First-principles data

anatase cell of 8 TiO₂ units in which aluminum replaces 2 of the titanium atoms and chlorine replaces 2 of the oxygen atoms, lowest in energy of the arrangements tried, relaxed to σ_ij = 0, P1̄ space group, ideal anatase frame with a ≤ b, one domain, fixed-strain response at 0 K | LDA (remark: the same calculation in r2SCAN+rVV10 missed its lab check) | permittivity between fields of ±1 MV/cm (along a) 21.0 | polarization induced by 1 MV/cm (along a) 1.77 μC/cm² | energy density stored at 1 MV/cm (along a) 0.88 J/cm³
β-Si3N4(0001) with 6.0 NH2 and 6.0 NH per nm², etch step (*N)2(*NH)Si(NH2) + HI(g) → (*N)2(*NH)SiI + NH3(g) (HI replacing NH2), 1.50 nm² cell | rev-vdW-DF2//r²SCAN+rVV10 (remark: r2SCAN+rVV10 missed its lab check on barriers; a higher saddle may lie on the way; the saddle covers only a later part of the step; the saddle covers only part of the step; the saddle may be that of another motion) | reverse barrier (from the adsorbed products) 1.22 eV
amorphous InGaZnO₄ cooled from the melt at 3 K/ps, O atom (of a hydroxyl; neighbours Zn at 2.02 Å (which has 4 O), In at 2.17 Å (5 O), In at 2.32 Å (5 O); H at 0.990 Å; 0.99 Å from the defect) at interstitial H (charge -1; as a hydroxyl; nearest metals In at 2.5 Å, Zn at 2.6 Å, In at 2.6 Å, Ga at 2.8 Å and Zn at 2.8 Å) | r²SCAN ΔSCF (remark: a learned potential made the glass; it may ionize in a larger cell; metals trap two of the electrons, and in HSE06 such forms are almost never as stable as charge +1; without the cell's charged background, about 0.2 eV higher per unit of positive charge) | core-level O 1s binding-energy shift (relative to its element's mean in the defect-free film) 1.72 eV
wz-AlN with a cation-site B concentration of 8.33%, (0001) growth plane, +3% biaxial strain, one quasi-random Al₄₄B₄N₄₈ simulation cell, free of domain walls | GGA-PBEsol (remark: the same calculation in r2SCAN+rVV10 missed its lab check) | piezoelectric constant d33,f of a clamped film (along its normal) 8.21 pm/V
zinc-blende InP (F-43m), vacancy of P, charge +1, atom: In with 3 P at 2.51 Å, 2.9 Å from the defect | r²SCAN ΔSCF (remark: such values missed their lab check, which had only other elements; one k-point can split like atoms by about 0.3 eV) | core-level In 3d binding-energy shift (relative to the perfect crystal) 0.70 eV | initial-state part of the In 3d shift (relative to the perfect crystal) 0.81 eV | final-state (screening) part of the In 3d shift (relative to the perfect crystal) -0.11 eV
the aqueous cleavage of the Ge-Ge bond of GeH(SiH3)2-GeH3 (a cluster model of SiGe) by HF2⁻, 3 further explicit waters, etchant at 1 mol/L, direct path with no adduct | PBE0-D3(BJ)/SMD//B3LYP-D4 (remark: this method missed its lab check; ωB97M-V's barriers for Ge and SiGe are far above those from measured etch rates) | Gibbs energy barrier at 25 °C (largest rise from the reactants or any minimum reached first) 173.0 kJ/mol | log10 of the Eyring rate per bond in s⁻¹ (25 °C, 1 mol/L of etchant) -17.5
dissociative electron capture by gaseous MoH₂F₂ to give MoH₂F⁻ and atomic fluorine | B2GP-PLYP-D3(BJ)//ωB97X-D3(BJ) (remark: not checked against measurements; a ground state's spin is unsure) | thermochemical threshold energy at 0 K 3.99 eV
W at the Σ19 (116)[1-10] symmetric tilt grain boundary in bcc Mo, substituting for Mo, 1.63 solute atoms per nm² | LAK + Landauer transport (remark: the same calculation in r2SCAN missed its lab check on pure metals' clean boundaries; the solute hardly binds there; the solute's site lies off the boundary plane; may not be converged) | specific resistance added to the clean boundary's 0.016 fΩ m² | specific resistance 0.913 fΩ m² | mean electron reflection probability 52.1 % | Landauer conductance per area 0.5705 ×10¹⁵ S/m²
OH dissociation step (OH* → H* + O*) on IrSi(011) with Si termination in the b < a < c setting | harmonic transition-state theory on RPBE//rev-vdW-DF2 | log10 of the forward rate constant in s⁻¹ (200 °C) -1.8 | log10 of the forward rate constant in s⁻¹ (300 °C) 0.7 | log10 of the forward rate constant in s⁻¹ (400 °C) 2.5 | log10 of the backward rate constant in s⁻¹ (300 °C, per site at unit coverages) 10.9
dissociative electron capture by gaseous TiClBr to give TiBr⁻ and atomic chlorine | ωB97M-V//ωB97X-D3(BJ) (remark: not checked against measurements) | thermochemical threshold energy at 0 K 3.78 eV
gaseous Nb(NEt2), name: (diethylamido)niobium | PBE0-D3(BJ)//ωB97X-D3(BJ) (remark: not checked against measurements) | vertical ionization energy 6.07 eV | adiabatic ionization energy (the cation is rearranged) 5.69 eV | vertical electron affinity 0.29 eV | adiabatic electron affinity 0.36 eV | anion vertical detachment energy 0.38 eV
aqueous cleavage of the Si-O bond of Si(OH)2-O in the ring Si(OH)2O(Si(OH)2O)3 (a cluster model of SiO2) by F⁻, associative pathway, 3 additional explicit waters, etchant concentration 1 mol/L | ωB97M-V/SMD//B3LYP-D4 (remark: this method missed its lab check) | gas-phase electronic part of the Gibbs energy barrier at 25 °C 52.8 kJ/mol | continuum solvation part of the Gibbs energy barrier at 25 °C -6.7 kJ/mol | zero-point part of the Gibbs energy barrier at 25 °C 0.8 kJ/mol | thermal enthalpy part of the Gibbs energy barrier at 25 °C -1.2 kJ/mol | entropic (-TΔS) part of the Gibbs energy barrier at 25 °C 2.2 kJ/mol
Pb2ZrTiO6 (R3m), Ce on Pb's site, on the 3a site with 9 O neighbours at a mean 2.77 Å | HSE (remark: less sure for a partly filled d or f shell; the host's gap is unsure; not checked against measurements) | transition level above valence band (+2/+1) 1.10 eV | transition level below conduction band (+2/+1) 2.83 eV | transition level above valence band (+1/0) 3.20 eV | transition level below conduction band (+1/0) 0.73 eV
Co(0001) (clean surface), reaction Ru(C6H6)(chd) → C12H13Ru* + H* (by C-H scission; Ru(C6H6)(chd) = (benzene)(1,3-cyclohexadiene)ruthenium), surface cell area 0.84 nm², p = 10 Pa | transition-state theory on optB88-vdW//r²SCAN+rVV10 (remark: r2SCAN+rVV10 missed its lab check on sticking probabilities; a higher saddle may lie on the way; crowded by its periodic images) | log10 of the reverse rate constant in s⁻¹ (250 °C) 9.4 | log10 of the reaction probability per collision (250 °C) 0.0
gas-phase reaction SiCl3(CH2CH2CH3) + cyclo[OSiH2OSiH2OSiH2OSiH2] → SiCl2(CH2CH2CH3)(OSiH2OSiH2OSiH2OSiH2Cl), second reactant: a molecular model of a siloxane ring of four Si; surface modeled: silica | PBE0-D3(BJ)//ωB97X-D3(BJ) (remark: not checked against measurements) | reaction enthalpy at 298 K -33.3 kJ/mol
gaseous InH2Et, name: ethyldihydridoindium | binary-encounter-Bethe (BEB) theory on Hartree-Fock orbitals with an ωB97M-V threshold (remark: not checked against measurements) | peak total electron-impact ionization cross section 10.6 Å² | electron energy at the peak of the ionization cross section 72 eV
atomic F adsorbed on fluorinated hexagonal La2O3(0001), with 15.0 F per nm², adsorbate density 0.83 nm^-2 | HSE06-D3//r²SCAN+rVV10 (remark: not checked against measurements; one of several forms of this termination; the surface is metastable, as it has a lower form; a bond of the surface opens) | adsorption energy (negative if bound) -2.63 eV | adsorption energy (against half a free F2 molecule) -1.86 eV
reaction Al(CH3)2(Cp)* → Al(CH3)(Cp)* + CH3* on Al/Co-terminated CoAl(110) | rev-vdW-DF2 (remark: this method puts whole depositions too far uphill) | reaction energy (each species adsorbed separately) -1.40 eV
(010)-oriented NiSi (Pnma axes, b shortest) with 10.6 bromine atoms per square nanometer adsorbed on its previously bare surface, removal of one surface atom as SiBr4(g), surface area of 1.13 nm² per cell | RPBE//r²SCAN+rVV10 (remark: not checked against measurements; a rebuilt layer, which a real surface needn't reach; an upper bound; the starting surface has a lower form) | removal energy (at the easiest site found, with any ligands taken from the surface) -0.54 eV
the reaction CH3CCH2N(CH3)CH3* → CH3CCHN(CH3)CH3* + H* on Al/Ni-terminated NiAl(110) | harmonic transition-state theory on r²SCAN+rVV10//rev-vdW-DF2 (remark: the same calculation in rev-vdW-DF2 missed its lab check on barriers) | log10 of the forward rate constant in s⁻¹ (200 °C) 10.0 | log10 of the forward rate constant in s⁻¹ (300 °C) 10.6 | log10 of the forward rate constant in s⁻¹ (400 °C) 11.0 | log10 of the backward rate constant in s⁻¹ (300 °C, per site at unit coverages) 5.9
CaMgSi₂O₆ glass, reaction Mg-O + H2O → Mg-OH + H-O of one molecule with one Mg-O bond, at one 1.91 Å bond picked as typical, with the attacked Mg bonded to 4 O, and the leaving O to 1 Si, 1 Mg and 1 Ca at angles of 98° and 142° to the bond | r²SCAN on r²SCAN+rVV10 geometries (remark: barely checked against measurements; a learned potential made the glass; other bonds change too; probably about 0.2 eV too low, to judge by coupled cluster on molecules; the search is unsure in glasses with a metal; the attacked bond doesn't fully break) | transition-state energy (relative to the free gas and the empty glass) 1.30 eV
wurtzite ZnO, complex of an In-on-Zn substitution and an O monovacancy, charge +1, atom: O with 3 Zn at 1.99 to 2.00 Å and 1 In at 2.13 Å, 2.1 Å from the defect | r²SCAN ΔSCF (remark: such values missed their lab check) | core-level O 1s binding-energy shift (relative to the perfect crystal) 0.42 eV | initial-state part of the O 1s shift (relative to the perfect crystal) 0.58 eV | final-state (screening) part of the O 1s shift (relative to the perfect crystal) -0.16 eV
Pca21-phase ZrO₂ with yttrium on 6.25% of its cation sites, 1.56% of its O sites vacant to compensate and a further 1.56% vacant without compensation, zero external stress, single Zr₃₀Y₂O₆₂ SQS cell, concerted ferroelectric switching by O migration across the cation layers via Pbcm | GGA-PBEsol (remark: the same calculation in r2SCAN+rVV10 missed its lab check; real films switch at far lower fields) | intrinsic coercive field from the path's steepest slope (forward) 15.1 MV/cm | intrinsic coercive field from the path's steepest slope (backward) 13.9 MV/cm
the reaction CH3C(O)CCHC(CCH)CH(CH)CH2* + O* → CH3C(O)CCHC(CCH)CH(C)CH2* + OH* on Ru(10-15) | harmonic transition-state theory on RPBE//rev-vdW-DF2 | log10 of the forward rate constant in s⁻¹ (200 °C, per site at unit coverages) -2.3 | log10 of the forward rate constant in s⁻¹ (300 °C, per site at unit coverages) 0.4 | log10 of the forward rate constant in s⁻¹ (400 °C, per site at unit coverages) 2.3 | log10 of the backward rate constant in s⁻¹ (300 °C, per site at unit coverages) 2.5